compound & system & theory & remark & isotropic hyperfine interaction with the ²⁹Si nucleus [MHz] & ²⁹Si anisotropic HFCC A$_{aniso}$ (A∥ = A$_{iso}$ + 2A_aniso) [MHz] \\
\hline
4H-SiC & Cl$_\text{C}$–Ti$_\text{Si}$ center, 4H polytype, charge -1, spin 1, on the quasi-cubic site of C and the quasi-cubic site of Si, about Cs symmetry, nucleus: Si with 4 C at 1.82 to 1.94 Å, 2.69 Å from the atom with the most spin, mean of 2 alike & r2SCAN on HSE06 geometries & the isotropic part lacks core polarization & -9.22 & -0.50 \\